Ac1 Ga1 O3 (Pm-3m); DFT (r2SCAN); formation energy: -2.96 eV per atom